As measured, MnNi (Pm-3m) has a = 2.97 Å (β, cubic, powder, precipitate isolated from aged Fe-Ni-Mn martensite, X-ray diffraction). Within DFT (PBEsol), B2 MnNi is found to have a lattice constant a of 2.869 Å, a mass density of 7.989 g/cc and a mean nearest-neighbor separation of 2.485 Å. Cu2SiO4 [I-42m, tetragonal] was studied in r2SCAN meta-GGA (remark: not the ground state), where its lattice constant a equals 5.072 Å, its lattice parameter c equals 6.218 Å, its mass density equals 4.550 g/cc and its mean nearest-neighbor separation equals 1.727 Å. Within DFT (PBEsol), IrCo5 [C2/m] is found to have a lattice constant a of 8.292 Å, a b lattice parameter of 2.537 Å, a lattice parameter c of 6.976 Å, a mass density of 12.14 g/cc, a mean nearest-neighbor separation of 2.445 Å and a conventional unit cell angle β of 114.8 degrees. Measurements on CoI2 (P-3m1) at ambient pressure find a density of 5.68 g/cm³ (288 to 298 K). Within rev-vdW-DF2, CoI2 [R-3m, rhombohedral] (pressure: 3 GPa) is found to have a lattice constant a of 3.776 Å, a lattice parameter c of 17.92 Å, a mass density of 7.039 g/cc, a mean nearest-neighbor separation of 2.617 Å and a mean distance d_avg of the 6 nearest atoms from the Co site of 2.617 Å. Within DFT (PBEsol), IrRuGeSi [P4mm, tetragonal] (+1% (001) biaxial strain) is found to have a lattice constant a of 2.928 Å, a lattice parameter c of 6.296 Å, a mass density of 12.12 g/cc, a mean nearest-neighbor separation of 2.545 Å, a shortest bond length from Ru to its first coordination sphere of 2.496 Å and a distance from ruthenium to the furthest atom in its first coordination sphere of 2.928 Å. Within DFT (PBE), NaSc2AuO4 [C2/m] (-2.4% uniaxial strain along [100]) is found to have a lattice constant a of 12.41 Å, a b lattice parameter of 3.269 Å, a lattice parameter c of 5.622 Å, a mass density of 5.462 g/cc, a mean nearest-neighbor separation of 2.068 Å and a shortest bond length from Sc to its first coordination sphere of 2.083 Å. Within r2SCAN meta-GGA, Ti3HfSi2Ge2 [Pm, monoclinic] (-2.25% (001) biaxial strain) is found to have a lattice constant a of 4.991 Å, a b lattice parameter of 3.631 Å, a lattice parameter c of 6.860 Å, a mass density of 6.991 g/cc, a mean nearest-neighbor separation of 2.510 Å and a shortest bond length from Ge to its first coordination sphere of 2.537 Å. Within DFT (PBEsol), NiCo4Fe5 [P4/mmm, tetragonal] is found to have a lattice constant a of 2.820 Å, a lattice parameter c of 13.81 Å, a mass density of 8.678 g/cc and a mean nearest-neighbor separation of 2.421 Å. In experiments on unstrained TiHfO4 (Pbcn), the density is 7.21 g/cm³. TiHfO4 [Pc, monoclinic] (-1% (010) biaxial strain) was studied in DFT (PBEsol), where its lattice constant a equals 4.792 Å, its b lattice parameter equals 5.322 Å, its lattice parameter c equals 4.927 Å, its mass density equals 7.706 g/cc, its mean nearest-neighbor separation equals 1.909 Å and its shortest bond length from Ti to its first coordination sphere equals 1.828 Å. Within DFT (PBEsol), InSn [C2/m, monoclinic] is found to have a lattice constant a of 5.780 Å, a b lattice parameter of 3.338 Å, a lattice parameter c of 5.683 Å, a mass density of 7.518 g/cc and a mean nearest-neighbor separation of 3.295 Å. TaW [Cmmm] was studied in r2SCAN meta-GGA, where its lattice constant a equals 3.228 Å, its b lattice parameter equals 4.615 Å, its lattice parameter c equals 4.525 Å, its mass density equals 17.97 g/cc, its mean nearest-neighbor separation equals 2.779 Å and its shortest bond length from W to its first coordination sphere equals 2.779 Å. Within r2SCAN meta-GGA, PtPd2Cs2S4 [Fmmm, orthorhombic] is found to have a lattice constant a of 6.304 Å, a b lattice parameter of 10.91 Å, a lattice parameter c of 14.21 Å, a mass density of 5.447 g/cc and a mean nearest-neighbor separation of 2.656 Å. Pb3Eu [P4/mmm, tetragonal] was studied in DFT (PBEsol), where its lattice constant a equals 4.859 Å, its lattice parameter c equals 4.826 Å, its mass density equals 11.27 g/cc and its mean nearest-neighbor separation equals 3.424 Å. Mn2SbPb [P-6m2, hexagonal] (+1% (0001) biaxial strain) was studied in DFT (PBE), where its lattice constant a equals 4.177 Å, its lattice parameter c equals 5.709 Å, its mass density equals 8.448 g/cc, its mean nearest-neighbor separation equals 2.793 Å, its shortest bond length from Pb to its first coordination sphere equals 2.821 Å and its distance from lead to the furthest atom in its first coordination sphere equals 2.821 Å. Within r2SCAN meta-GGA, Al4NPAs2 [R3m, rhombohedral] (pressure: 6 GPa) is found to have a lattice constant a of 3.681 Å, a lattice parameter c of 36.48 Å, a mass density of 3.523 g/cc, a mean nearest-neighbor separation of 2.183 Å, a shortest bond length from As to its first coordination sphere of 2.329 Å and a distance from arsenic to the furthest atom in its first coordination sphere of 2.387 Å. GaIn3N4 [P3m1, trigonal] (-1% (0001) biaxial strain) was studied in DFT (PBEsol), where its lattice constant a equals 3.413 Å, its lattice parameter c equals 22.64 Å, its mass density equals 6.837 g/cc, its mean nearest-neighbor separation equals 2.064 Å, its shortest bond length from Ga to its first coordination sphere equals 1.925 Å and its distance from gallium to the furthest atom in its first coordination sphere equals 2.051 Å.